AM05 run on In2Al2CuNiCo2 in Pmm2, 1 + 1 superlattice finished: net spin moment = 0.03 Bohr magnetons per atom
HSE06 run on Ge4SeSTe2 in Pm, 2 + 2 superlattice finished: calculated bandgap energy = 0.26 eV
HSE06 run on CdZnBa4 in P4/mmm, 1 + 1 superlattice finished: mean density of states in a window of roughly ±0.4 eV centred on E_F = 0.803 states/eV per atom
r2SCAN run on Cu3Au-type SnNi3 finished: E_form = -0.14 eV atom⁻¹; vs lab value: SnNi3 (LT, P63/mmc): formation enthalpy = -99.6 kJ/mol, or -0.258 eV/atom (298 K, nominal composition Ni0.74Sn0.26, tin solution calorimetry)